Calculated properties

With DFT-r2SCAN, we obtain for monoclinic Au5 Ga2 Sn2 (C2/m) an Au 5d PDOS at EF (states/eV/Au atom) of 0.095, a Ga 4s PDOS at EF (states/eV/Ga atom) of 0.12, a Ga 4p PDOS at EF (states/eV/Ga atom) of 0.45, a Sn 5s PDOS at EF (states/eV/Sn atom) of 0.081 and a Sn 5p PDOS at EF (states/eV/Sn atom) of 0.57. With DFT-r2SCAN, we obtain for CaFe4P12 (Im-3) a Ca 3d PDOS at EF (states/eV/Ca atom) of 0.089, a Fe 3d PDOS at EF (states/eV/Fe atom) of 1.23 and a P 3p PDOS at EF (states/eV/P atom) of 0.15.